With PBEsol on HSE06 geometries, we obtain for osmium on the titanium site (Os_Ti) in tetragonal SrTiO3 [I4/mcm] (charge 0, spin 1, about C1 symmetry, nucleus: Ti with 6 O at 1.89 to 2.02 Å, 3.94 Å from the atom with the most spin) (remark: some of the distortion may be the host's own) a N↑ − N↓ in the atom's Voronoi cell of 0.034 electrons.
Calculations on a vacancy–niobium defect pair (V_O–Nb_Hf) in monoclinic HfO2 (charge 0, spin 1/2, on the O site with 4 Hf at a mean 2.20 Å, about C1 symmetry, nucleus: Hf with 6 O at 2.03 to 2.24 Å, 3.41 Å from the atom with the most spin) with HSE06 hybrid DFT yield a N↑ − N↓ in the atom's Voronoi cell of 0.000 electrons and a d-orbital spin population in the atom's PAW sphere of 0.004 electrons.
With PBEsol on HSE06 geometries, we obtain for a zirconium–hafnium defect pair (Zr_La–Hf_La) in hexagonal La2O3 [P-3m1] (charge +1, spin 1/2, about Cs symmetry, nucleus: La with 7 O at 2.39 to 2.65 Å, 4.0 Å from the atom with the most spin, mean of 2 alike) (remark: this charge is never the stable one) a N↑ − N↓ in the atom's Voronoi cell of 0.008 electrons.
With DD-PBE0 on HSE06 geometries, we obtain for Ta on Ga's site in zinc-blende GaAs [F-43m] (charge +1, spin 1/2, about D2d symmetry, nucleus: Ga with 4 As at 2.44 to 2.48 Å, 4.05 Å from the atom with the most spin, mean of 8 alike) a N↑ − N↓ in the atom's Voronoi cell of 0.017 electrons.
With DD-PBE0 on HSE06 geometries, we obtain for Be on Si's site next to Ti on Si's site in 4H-SiC [P63mc] (4H polytype, charge -1, spin 1/2, on the hexagonal site of Si and the quasi-cubic site of Si, about C1 symmetry, nucleus: Si with 4 C at 1.86 to 1.90 Å, 1.86 Å from the atom with the most spin, the 3rd highest in isotropic coupling's size of 3 such) a N↑ − N↓ in the atom's Voronoi cell of 0.005 electrons.
Calculations on a silicon–silicon defect pair (Si_Y–Si_Y) in cubic Y2O3 (charge +1, spin 1/2, on the Y site with 6 O at a mean 2.28 Å and the Y site with 6 O at a mean 2.28 Å, about C1 symmetry, nucleus: Y with 6 O at 2.17 to 2.56 Å, with the most spin) with PBEsol on HSE06 geometries (remark: this charge is never the stable one) yield a N↑ − N↓ in the atom's Voronoi cell of 0.255 electrons.
With r²SCAN on HSE06 geometries, we obtain for a selenium–gold defect pair (Se_Si–Au_Si) in diamond cubic Si (charge +1, spin 1, about C3v symmetry, nucleus: Au with 3 Si at 2.40 Å and 1 Se at 2.74 Å, part of the defect and with the most spin) (remark: the ground state is unsure) a N↑ − N↓ in the atom's Voronoi cell of 0.351 electrons.
With PBEsol on HSE06 geometries, we obtain for molybdenum on the zirconium site (Mo_Zr) in m-ZrO2 (charge 0, spin 1, about C1 symmetry, nucleus: Zr with 7 O at 2.05 to 2.28 Å, 3.43 Å from the atom with the most spin) a N↑ − N↓ in the atom's Voronoi cell of 0.010 electrons.
With HSE06 hybrid DFT, we obtain for a tin–phosphorus defect pair (Sn_Si–P_Si) in alpha-quartz SiO2 [P3_221] (charge 0, spin 1/2, about C1 symmetry, nucleus: Sn with 4 O at 1.96 to 2.17 Å, part of the defect and with the most spin) a N↑ − N↓ in the atom's Voronoi cell of 0.478 electrons, a s-orbital spin population in the atom's PAW sphere of 0.331 electrons, a p-orbital spin population in the atom's PAW sphere of 0.101 electrons, a d-orbital spin population in the atom's PAW sphere of 0.011 electrons and a f-electron spin density integrated over the atomic PAW sphere of 0.013 electrons.
Calculations on a zirconium–yttrium defect pair (Zr_Al–Y_Al) in w-AlN (charge 0, spin 1/2, about Cs symmetry, nucleus: Al with 4 N at 1.86 to 1.90 Å, 3.21 Å from the atom with the most spin, mean of 2 alike) with DD-PBE0 on HSE06 geometries yield a N↑ − N↓ in the atom's Voronoi cell of 0.007 electrons.
With PBEsol on HSE06 geometries, we obtain for a substitutional manganese atom (Mn_Ge) in Ge-I (at the measured lattice, charge -1, spin 2, about Cs symmetry, nucleus: Ge with 4 Ge at 2.42 to 2.46 Å, 4.06 Å from the atom with the most spin, mean of 2 alike) a N↑ − N↓ in the atom's Voronoi cell of 0.019 electrons.
With DD-PBE0 on HSE06 geometries, we obtain for calcium on the gallium site (Ca_Ga) in wurtzite GaN [P6_3mc] (charge +1, spin 1, about Cs symmetry, nucleus: Ga with 4 N at 1.93 to 1.95 Å, 4.68 Å from the atom with the most spin, mean of 2 alike) a N↑ − N↓ in the atom's Voronoi cell of 0.003 electrons.
Calculations on a vacancy–beryllium defect pair (V_N–Be_B) in c-BN (charge +1, spin 1/2, about C3v symmetry, nucleus: B with 4 N at 1.55 to 1.57 Å, 2.57 Å from the atom with the most spin, mean of 3 alike, the lower in isotropic coupling's size of 2 such) with r²SCAN on HSE06 geometries yield a N↑ − N↓ in the atom's Voronoi cell of 0.003 electrons.
Calculations on Ag on Al's site in α-Al2O3 [R-3c] (charge 0, spin 1, about C3 symmetry, nucleus: Ag with 6 O at 2.04 to 2.13 Å, part of the defect and with the most spin) with PBEsol on HSE06 geometries yield a N↑ − N↓ in the atom's Voronoi cell of 0.771 electrons.
Calculations on a tantalum–scandium defect pair (Ta_Hf–Sc_Hf) in HfZrO4 [Pc] (polar orthorhombic phase, Hf and Zr in alternate (001) planes, charge -1, spin 1/2, about C1 symmetry, nucleus: Zr with 7 O at 2.04 to 2.26 Å, 3.44 Å from the atom with the most spin) with DD-PBE0 on HSE06 geometries yield a N↑ − N↓ in the atom's Voronoi cell of 0.011 electrons.
Calculations on manganese in an interstitial position (Mn_i) in zinc-blende SiGe (an ordered alloy, charge +2, spin 5/2, about Td symmetry, nucleus: Ge with 4 Si at 2.40 Å, 4.91 Å from the atom with the most spin, mean of 4 alike) with DD-PBE0 on HSE06 geometries yield a N↑ − N↓ in the atom's Voronoi cell of 0.024 electrons.
With r²SCAN on HSE06 geometries, we obtain for Si on P's site in zinc-blende InP [F-43m] (charge 0, spin 1/2, about Cs symmetry, nucleus: In with 1 Si at 2.55 Å and 3 P at 2.57 Å, 2.55 Å from the atom with the most spin) (remark: sensitive to the k-mesh) a N↑ − N↓ in the atom's Voronoi cell of -0.002 electrons.
Calculations on a vacancy–beryllium defect pair (V_C–Be_C) in cubic diamond (C) (charge -3, spin 1/2, about Cs symmetry, nucleus: C with 4 C at 1.49 to 1.55 Å, 1.49 Å from the atom with the most spin, mean of 2 alike) with r²SCAN on HSE06 geometries yield a N↑ − N↓ in the atom's Voronoi cell of -0.005 electrons.
With DD-PBE0 on HSE06 geometries, we obtain for Cr on Ti's site in rutile TiO2 [P42/mnm] (charge +1, spin 1/2, about C1 symmetry, nucleus: Ti with 6 O at 1.92 to 2.00 Å, 2.96 Å from the atom with the most spin) a N↑ − N↓ in the atom's Voronoi cell of 0.006 electrons.
Calculations on copper on the hafnium site (Cu_Hf) in hafnon (HfSiO4) (charge -2, spin 1/2, about C2v symmetry, nucleus: Si with 4 O at 1.61 to 1.64 Å, 3.58 Å from the atom with the most spin, mean of 2 alike) with DD-PBE0 on HSE06 geometries yield a N↑ − N↓ in the atom's Voronoi cell of 0.002 electrons.